Formula, Space group, System, Functional, Theoretical band gap [eV]
H2LiN, #15, "isolated sheet, 2 layers", r²SCAN+D3(BJ), 3.34
Ag5Pt, -, "(10-10)-cut slab, about 13 Å thick ({11-20} on the underlying hexagonal axes), with Au for the outermost Ag", HISS, 0.00
La4N2O, -, "(11-20)-cut slab, about 9 Å thick (on the ordered crystal's own axes), with Gd for the outermost La", HSEsol, 0.00
(010)-oriented Al2Ga2InP5 surface, #8, 5.9 Å film, DFT (r2SCAN), 0.84